First-principles data

FeCo2Ni [R3m] | DFT (PBEsol) | cell volume per atom: 10.6 A^3/atom